{"compound": "orthorhombic BaAg2SiS4(001)", "space_group": "#23", "method": "r2SCAN", "surface formation energy [J m-2]": 0.37}
{"compound": "monoclinic CaEuN2", "space_group": "#12", "method": "r²SCAN+rVV10", "area-weighted mean surface energy from the Wulff construction [J m-2]": 0.932, "area fraction of the dominant facet family in the Wulff shape [%]": 52, "equilibrium crystal shape (ECS) flatness": 1.19, "Wulff shape elongation": 1.01, "sphericity Ψ of the equilibrium particle shape": 0.88, "formation energy of a 5-nanometer particle [eV atom⁻¹]": -0.893}